Q: What does r²SCAN+rVV10 give for the band of the C-H stretch of CH bonded to two C and Hf (5 modes per cell) at the reacting site before the step O-H* + (O)2Hf(C5H5)(NMe2)* → (O)3Hf(C5H5)* + HNMe2 (earlier: HfCp(NMe2)3 binds at O-H and loses NMe2 as HNMe2, then the grafted group loses NMe2 as HNMe2 to another O-H) on amorphous SiO2 with a surface OH density of 4.1 nm⁻² (1.5 nm² per periodic cell) (remark: such values missed their lab check in r2SCAN+rVV10; one small patch, and a learned potential made the glass)?
A: The ω_harm (intensity-weighted mean) is 3219 cm⁻¹, the anharmonic frequency (Morse estimate) is 3094 cm⁻¹ and the harmonic wavenumber ν̃ of the deuterated analogue (D instead of H) is 2387 cm⁻¹.

Q: What does r2SCAN give for the Be–F complex (Be_Ga–F_N) in GaN (charge +1, Cs symmetry, local vibrational mode: the 2nd highest of 5) (remark: may lie within the host's longitudinal optical band)?
A: The ω_harm is 781 cm⁻¹.